First-principles data

LDA on r2SCAN+rVV10 geometries run on m-ZrO2 (-101) slab in vacuum (P21/c, 8 cation layers), NH substituted for O on both faces, 1 per face per 35 Å² cell (remark: not checked against measurements) finished: surface energy σ (mean of both faces, relative to the crystal and free NH3 and H2O at 0 K) = 2.0 J/m2, formation energy relative to bulk monoclinic P21/c and gas-phase NH3 and H2O at 0 K = 559.2 meV per cation, ΔE per O → NH substitution vs. the bare slab (NH3 in, H2O out, negative if favorable) = 1.124 eV
one-shot HSE06 on r2SCAN+rVV10 orbitals and geometries run on vacuum-separated HfO2 (010) slab containing 6 cation planes and constructed from the non-centrosymmetric orthorhombic structure (space group Pca2_1), polar axis ∥ c, double-sided HF adsorption at 1 per 26 Å² per face (remark: not checked against measurements) finished: surface energy σ (mean of both faces, relative to the crystal and free HF at 0 K) = 0.5 J/m2, energy with respect to the bulk monoclinic (P21/c) phase and isolated HF at 0 K = 215.7 meV per cation, bulk energy difference ΔE, parent phase minus monoclinic (P21/c) phase = 71.9 meV per cation, reaction energy per HF taken up by the bare film (negative if exothermic) = -2.314 eV